Pd2SnP in #62 / hybrid DFT (HSE06) / calculated band gap: 0.00 eV
Sc2GeTe4 in #12, aluminum-on-germanium substitution (Al_Ge), substituted fraction x = 1/5 / AM05 (remark: doubtful: it includes the strain energy of another functional's geometry) / substitutional energy: -0.16 eV
Ag2Al (010) in #8, d_slab = 8.7 Å / hybrid DFT (HSE06) / WF: 4.18 eV
ordered Ga0.8Al0.2As in #119, neutral gallium-on-aluminum antisite (Ga_Al), 50-atom cell, μ_i = μ_i(pure element) / DFT-PBEsol / defect formation energy: 0.23 eV
Nb2Co2GaSb (110) in #122, d_slab = 4.1 Å / SevenNet-l3i5+D3(BJ) (machine-learned potential) / surface energy σ: 2.12 J m-2
H3OBr, neutral vacancy on the bromine sublattice (V_Br) in a sheet, 35-atom cell, μ_i = μ_i(pure element) / MS-B86bl (remark: doubtful: it includes the strain energy of another functional's geometry) / defect formation energy: 3.75 eV
CuSe2Cl in P21/c, sheet, 3 layers / r2SCAN-L / ionization energy: 5.55 eV
ordered Ga0.5Al0.5Se0.5S0.5 in #156, two-dimensional (2D) nanosheet, 1 ML / DFT (LDA) / harmonic mean of the directional hole effective masses: 0.240 m₀